- zinc-blende aluminum phosphide in F-43m, under +0.75% shear between [001] and [110]: PBE+D4 E(ε) − E(0) 0.220 meV per atom, shearing stress 0.467 GPa